Simulation summary

Formula & Case & Method & Remark & Minimum incident Xe ion energy to transfer the threshold displacement energy (any surviving defect) [eV] & Minimum incident electron energy to transfer the threshold displacement energy (any surviving defect) [keV] \\
\hline
InGaZnO4 & recoiling O atom, layered, Ga/Zn-ordered structure, axes b < a < c, bonded to 1 Ga and 3 In, 182-atom cell at 0 K, kicked along [-1 0.49 -0.37], 60° from pointing at a bonded neighbour, on a line that passes 0.8 Å from the Zn atom 3.7 Å ahead & r²SCAN molecular dynamics & this method missed its lab check in oxides; may be off, as a trajectory didn't conserve energy well; may depend on the k-points and the cell's size; from the kinematics of one head-on collision with a free atom & 50.9 & 128 \\
HfO$_{2}$ & Hf primary knock-on atom (PKA), baddeleyite-type P2_1/c (a < b < c, β = 99°), 7-fold coordinated by O, 192 atoms, T = 0 K, PKA direction [-1 -0.09 0.02], 47° from the direction toward a bonded neighbour, passing 0.8 Å from the O atom 3.5 Å ahead & r²SCAN molecular dynamics & this method missed its lab check in oxides; from the kinematics of one head-on collision with a free atom & 50.3 & 1570 \\
WS$_{2}$ & W primary knock-on atom (PKA), 2H, 6-fold S-coordinated PKA, 150 atoms, T = 0 K, r2SCAN+rVV10 lattice constants, PKA direction [-1 0.52 0.48 0.11] at 36° to a bond, impact parameter 0.9 Å on the W atom 3.0 Å ahead & r²SCAN molecular dynamics & not checked against measurements; from the kinematics of one head-on collision with a free atom & 35.2 & 1270 \\